Calculated properties

| Compound | Case | Functional | Ba-O(carboxy) bond length [Å] | Ba–O(hydroxide) bond distance [Å] | r_min(Ba–O_water) [Å] | Longest Ba–O(aqua) distance [Å] |
|---|---|---|---|---|---|---|
| [Ba(C₂H₄NO₂)(OH)(H₂O)₆](aq) | distorted dodecahedral, singlet, ligand bound by 1 carboxyl O; ligand, in any protonation state: glycinate | B3LYP-D4/C-PCM with no outer waters | 2.784 | 2.636 | 2.778 | 2.996 |